DFT results

clean α-Al2O3(0001), ligand transfer O* + COF2 → O-COF* + F*, which hands F to a top Al atom (originally bonded to 3 O), simulation cell with a 1.37 nm² cross-section parallel to the surface
functional: r2SCAN+rVV10
F-Al distance of the newly formed bond in the product: 1.67 Å
C-O distance of the newly formed bond in the product: 1.27 Å